At the RPBE ΔSCF on r²SCAN+rVV10 geometries level, a surface Mo atom (bonded to H and 10 Mo, and to Si of the adsorbate; level with the adsorbate-free surface's top heavy atom; one of 2 alike) beside reacted SiH4 (split into SiH (on Mo) and 3 × H (on Mo)) on bare Mo(110) (coverage 0.89 per nm²) (remark: its lab check passed, but had no case like this; other products may be lower) shows a core-level Mo 3d5/2 binding energy (from the Fermi level, calibrated to one measured line) of 227.68 eV and a core-level Mo 3d5/2 binding-energy shift (relative to the substrate's own line) of -0.21 eV.